DFT results

Crystal	System	Method	Remark	PL FWHM (0 K, electron capture, initial charge +3) [eV]
wurtzite gallium mononitride	F interstitial paired with P incorporated on the N sublattice (Fᵢ–P_{N}), overall spin moment 0 μB when the defect charge is +3, 1 μB when it is +2, metastable arrangement when it is +3	HISS	it has rearranged away from the named sites; one charge is never the lowest (negative U); such values missed their lab check	0.42